First-principles data

r2SCAN gives largely disordered Tl$_3$Mo/Al$_2$O$_3$ (remark: a learned potential made the glass) a Φ$_m$,vac (separated metal slab) of 3.615 eV and a work of separation with slabs frozen at the interface geometry of 0.527 J m-2.
r2SCAN gives crystalline HfYN$_2$/HfO$_2$, with 4.5 interfacial O atoms per nm² (remark: a learned potential made the glass) a Φ$_m$,vac (separated metal slab) of 4.642 eV.
r2SCAN predicts that crystalline Mo$_3$Ni/ZrO$_2$ (remark: a learned potential made the glass) has a Φ$_m$,vac (separated metal slab) of 4.499 eV and a work of separation with slabs frozen at the interface geometry of 2.660 J m-2.
r2SCAN gives Al$_3$Os/HfO$_2$ (remark: a learned potential made the glass) a Φ$_m$,vac (separated metal slab) of 4.062 eV and a work of separation with slabs frozen at the interface geometry of 2.203 J m-2.
r2SCAN gives AgOs/HfSiO$_4$ (remark: a learned potential made the glass) a Φ$_m$,vac (separated metal slab) of 4.041 eV and a work of separation with slabs frozen at the interface geometry of 0.399 J m-2.
r2SCAN predicts that crystalline Mo3Nb on amorphous ZrO2 with 7 O/nm² between them (remark: a learned potential made the glass) has a Φ$_m$,vac (separated metal slab) of 5.595 eV and a work of separation with slabs frozen at the interface geometry of 3.061 J m-2.
r2SCAN predicts that Y$_3$Cd/ZrO$_2$ (remark: a learned potential made the glass) has a Φ$_m$,vac (separated metal slab) of 3.085 eV.
r2SCAN predicts that Pt3Pb on amorphous Al2O3 (remark: a learned potential made the glass) has a Φ$_m$,vac (separated metal slab) of 4.260 eV and a work of separation with slabs frozen at the interface geometry of 0.650 J m-2.
r2SCAN gives largely disordered Pd$_3$Ba/HfO$_2$ (remark: a learned potential made the glass) a Φ$_m$,vac (separated metal slab) of 2.704 eV and a work of separation with slabs frozen at the interface geometry of 2.119 J m-2.
r2SCAN gives largely disordered LuW on amorphous Al2O3 (remark: a learned potential made the glass) a Φ$_m$,vac (separated metal slab) of 3.102 eV and a work of separation with slabs frozen at the interface geometry of 4.626 J m-2.
r2SCAN gives crystalline MoZn/Al$_2$O$_3$, with 2 interfacial O atoms per nm² (remark: a learned potential made the glass) a Φ$_m$,vac (separated metal slab) of 4.807 eV and a work of separation with slabs frozen at the interface geometry of 1.769 J m-2.
r2SCAN predicts that crystalline Nb$_3$ZrN$_4$/HfO$_2$, with 7 interfacial O atoms per nm² (remark: a learned potential made the glass) has a Φ$_m$,vac (separated metal slab) of 5.753 eV.